DFT results

Formula; Space group; System; Functional; Result
MoW3; P2/m; on the lattice of TaW3; DFT (PBE); "average nearest-neighbour interatomic distance 2.776 Å; Mo-site bond length averaged over the 8 nearest neighbours 2.781 Å"
MgInAlO4; Imma; -; DFT (PBE); "crystal density 4.749 g/cm^3; average nearest-neighbour interatomic distance 1.994 Å; cell parameter a 5.989 Å; unit cell dimension b 6.189 Å; unit cell dimension c 8.681 Å; Mg-site bond length averaged over the 4 nearest neighbours 2.029 Å"